Computed values

According to r²SCAN, YCrO₄F (C2/m) has a total magnetic moment per atom of 0.00 μ_B/atom.
According to r²SCAN, ZrTi₂ (P6/mmm) has a total magnetic moment per atom of 0.00 μ_B/atom.
At the r2SCAN+U level, Y2W2O7 (I41/a) shows a total magnetic moment per atom of 0.36 μ_B/atom.
According to HSE06, ScVO₂(SeO₃)₂ (P2₁/c) has a total magnetic moment per atom of 0.00 μ_B/atom.
According to r²SCAN, LuAuO₂ (P6₃/mmc) has a total magnetic moment per atom of 0.00 μ_B/atom.
According to r²SCAN, LuMn₆Sn₆ (P6/mmm) has a total magnetic moment per atom of 0.00 μ_B/atom.
At the r²SCAN level, Ca2ScNbO6 (P21/c) shows a total magnetic moment per atom of 0.00 μ_B/atom.
According to r²SCAN, Ag₃Mg₂SbO₆ (R-3c) has a total magnetic moment per atom of 0.00 μ_B/atom.
According to HSE06, MgZn₂Se₃ (Cc) has a total magnetic moment per atom of 0.00 μ_B/atom.
At the r2SCAN+rVV10 level, Ra₄Bi₂O (I4mm) shows a total magnetic moment per atom of 0.00 μ_B/atom.
At the r2SCAN+rVV10 level, galena (PbS) (Fm-3m) shows a total magnetic moment per atom of 0.00 μ_B/atom.
According to r2SCANh, Sc2MoO6 (P42/mnm) has a total magnetic moment per atom of 0.00 μ_B/atom.
According to r2SCAN+rVV10, BiSc₆Te₅ (C2/m) has a total magnetic moment per atom of 0.00 μ_B/atom.
At the HSE06 level, brownmillerite Ca₂Al₂O₅ shows a total magnetic moment per atom of 0.00 μ_B/atom.
At the r²SCAN level, Mg2CdO3 (P-3m1) shows a total magnetic moment per atom of 0.00 μ_B/atom.
According to r²SCAN, Hf₆ON₂ (P-31m) has a total magnetic moment per atom of 0.00 μ_B/atom.
According to r²SCAN, Sc₇Ir₂S₂ (Imm2) has a total magnetic moment per atom of 0.00 μ_B/atom.
At the r2SCAN+U level, CrGeO4 (I41md) shows a total magnetic moment per atom of 0.33 μ_B/atom.
According to r²SCAN, Gd₂Ge₂O₇ (P1) (remark: the magnetic order is undecided) has a total magnetic moment per atom of 0.00 μ_B/atom.
According to HSE06, double perovskite Ba₂NiWO₆ has a total magnetic moment per atom of 0.00 μ_B/atom.
At the r²SCAN level, Ga₂GeS (I-42d) shows a total magnetic moment per atom of 0.00 μ_B/atom.
According to r²SCAN, ScHf₆N (C2/c) has a total magnetic moment per atom of 0.00 μ_B/atom.
According to HSE06, Ga11O15N (P1) has a total magnetic moment per atom of 0.00 μ_B/atom.
According to r2SCAN+rVV10, LiSn3Se4 (I4/mmm) has a total magnetic moment per atom of 0.00 μ_B/atom.